Calculated properties

Within PBEsol, F diffusion along the coherent interface of W(001) with TiN(001) (commensurate 1:1 interface supercell, rotated 0°, TiN strained 5.9%/5.9%) (remark: the same calculation in r2SCAN missed its lab check; an idealized interface; metastable, as the host can rebuild around the defect) is found to have an energy barrier for interstitial fluorine migration parallel to [010] of 0.65 eV and an energy barrier for interstitial fluorine migration parallel to [-100] of 0.65 eV.